Calculated properties

formula & space group & theory & result \\
\hline
AuSbPCl & P3m1, No. 156 & PBEsol+D3(BJ) & density of states within about 0.2 eV of the Fermi level 0.365 states/eV per atom \\
Gd2PtCd2In6 & P4/mmm, No. 123 & PBE+U & formation energy -0.43 eV/atom \\